Calculated properties

Compound	Case	Method	Remark	Average interatomic distance in the bonds that stretch [Å]
amorphous SiO2 surface with 4.1 OH groups per nm²	band of the Si-O stretch of O bonded to Hf and Si (mixed with the symmetric Hf-O stretch of O bonded to Hf and Si; motion of the slab's own bonds; the higher in wavenumber of 2 such; one mode per cell) at the reacting site after the step (O)2HfCl2* + H2O → (O)2HfCl(OH)* + HCl (earlier: HfCl4 binds at O-H and loses Cl as HCl, then the grafted group loses Cl as HCl to another O-H), 1.5 nm² cell	HSE06-D3(BJ)	one small patch, and a learned potential made the glass; the product may have lower forms	1.590